Simulation summary

C2H5 adsorbed on Ru(10-15) | optB88-vdW//rev-vdW-DF2 (remark: the same calculation in rev-vdW-DF2 missed its lab check) | formation energy (against CH4(g) and H2(g)) 0.53 eV